## Si4Ge3C in P-43m, neutral carbon vacancy (VC), 64-atom supercell, referenced to the pure elements
PBE results
remark: doubtful: it includes the strain energy of another functional's geometry
defect formation enthalpy ΔHf: 1.10 eV

## TaWS2Se2 in P-6m2, As substituting for S, 25% As
PBE+D3(BJ) results
a-axis lattice constant: 3.251 Å
c: 12.65 Å
mean dopant-site bond length (CN = 3): 2.789 Å
relative change in mean atomic volume: 0.132 %

## bcc Fe in Im-3m, (001) surface, 4.2 Å film
PBE results
theoretical Eg: 0.00 eV
measured: bulk Fe (Im-3m): band gap = 0 eV (a metal, no gap)

## Hg3AsSe3SI in P63mc, sheet, 2 layers
PBE+D3(BJ) results
cleaving energy: 0.44 J/m2

## ZrTiMoN3 in Pm
vdW-DF-cx results
density of electronic states g(E) within roughly 0.4 eV on either side of the Fermi level: 0.349 states/eV per atom

## ordered MgS0.5Se0.5 in R3m, neutral hydrogen interstitial (H_{i}), calculated in a cell of 32 atoms
PBEsol results
net μ_spin per cell: 1 μB
largest on-site spin moment: 0.478 μB

## ordered Hf0.25Zr0.75N in Cmmm
r2SCAN results
a-axis lattice constant: 6.469 Å
b lattice parameter: 9.141 Å
c: 3.228 Å

## C49 HfSi2(001) surface in Cmcm, 7.3 Å thick
PBEsol results
work function φ: 4.35 eV
measured: HfSi2 (Cmcm): work function = 4.51 eV (298 K)